reaction WO(NH2)2(g) → WO(NH2)(g) + NH2(g) by ωB97M-V//ωB97X-D3(BJ) (remark: not checked against measurements) => BDE(0 K) 4.66 eV
Al on Ti's site in a stack of amorphous HfO2 and amorphous SiO2 between TiN(001) electrodes with 1.7 more O per nm², in the electrode's outer plane at interface 1 (with the amorphous HfO2), at a site bonded to 5 N + 1 O, 8.6×10¹³ per cm² by r²SCAN (remark: one site in one model) => minimum bond length at the Al atom (Al–O bond) 1.86 Å, qB(Al), the net Bader charge 2.55 e
fluorinated α-Al2O3 (0001) surface with an F coverage of 15.3 nm⁻², reaction Al(C2H5)2* + F* → Al vacancy + AlF(C2H5)2(g) at a top Al atom (originally bonded to 3 O and 3 F), 1.37 nm² supercell by RPBE//r²SCAN+rVV10 (remark: not checked against measurements) => E_des of the etch product -1.13 eV
Al2PdLi (Fm-3m), cell and coordinates from the r²SCAN meta-GGA by r²SCAN + Boltzmann transport with a constant mean free path (remark: this method missed its lab check) => ordinary low-field Hall coefficient RH at 295 K (negative for electrons) 2.31 ×10⁻¹⁰ m³/C
Ga3Nb5 (I4/mcm), cell and coordinates from the r²SCAN meta-GGA by LAK => average Fermi velocity 3.63 ×10⁵ m/s
reaction CHC* → CH* + C* on Al/Sc-terminated Al3Sc(111) precovered with 13.8 Al per nm², supercell area of 1.16 nm² by r²SCAN+rVV10//rev-vdW-DF2 (remark: the same calculation in rev-vdW-DF2 missed its lab check on clean surfaces' barriers; the barrier may be too high, as the path starts above the reactants' lowest state) => activation energy (Ea) relative to the adsorbed reactant state 0.98 eV, reverse activation barrier from the separately adsorbed products 2.08 eV, transition-state energy relative to that on the clean surface, both referenced to the gas phase -0.35 eV
grain boundary diffusion of Ge along the Σ7 (321)[-111] symmetric tilt boundary in fcc Au by RPBE (remark: the same calculation in r2SCAN missed its lab check; may depend on the cell's width) => activation energy in the easiest direction minus the bulk value 0.00 eV, lowest grain-boundary diffusion activation energy relative to bulk, including the segregation energy -0.43 eV
Ge(100) slab with F surface coverage of 12.5 atoms per square nanometre, built from the bare p(2×2) surface with buckled dimers, 1.28 nm² supercell by r²SCAN+rVV10 (remark: a rebuilt layer, which a real surface needn't reach) => pre-modification mean Bader charge of surface Ge that becomes bonded to 3 added F 0.07 e, mean net atomic charge (Bader) after modification, surface Ge with 3 added F neighbors 1.40 e, initial mean bond distance to back-bonded Ge neighbours, intact bonds, for surface Ge that takes up 3 added F 2.484 Å, avg. Ge-Ge back bond length, modified surface, intact bonds, surface Ge with 3 added F 2.406 Å
gaseous H2O2⁻, doublet, rearranged, anion of: hydrogen peroxide by ωB97X-D3(BJ) => mode 1 harmonic frequency (6 modes sorted low to high) 342 cm^-1, mode 2 harmonic frequency (6 modes sorted low to high) 555 cm^-1, mode 3 harmonic frequency (6 modes sorted low to high) 987 cm^-1, mode 4 harmonic frequency (6 modes sorted low to high) 1636 cm^-1, mode 5 harmonic frequency (6 modes sorted low to high) 1884 cm^-1, mode 6 harmonic frequency (6 modes sorted low to high) 3890 cm^-1
polar orthorhombic (Pca21) HfO2, 0% biaxially strained (111) film, homogeneous polarization reversal along the T-phase path by HSE06 on r²SCAN+rVV10 geometries (remark: not checked against measurements) => polarisation switching barrier 81.0 meV per formula unit
the gas-phase reaction Ru(C2H5)Cp(CO)2 → Ru(C2H5)(CO)2 + Cp by r²SCAN-D4//PBE0-D3(BJ) (remark: not checked against measurements) => heat of reaction, ΔH, at 298 K 356.6 kJ/mol
Ru2Si (Pnma), interstitial Ru by RPBE + transition-state theory with r²SCAN vibrations (remark: the same calculation in r2SCAN missed its lab check on diffusion in compounds; its lowest form is Ru on Si's site plus Si interstitial) => log10(D_defect,c / cm² s⁻¹) at 300 °C -10.4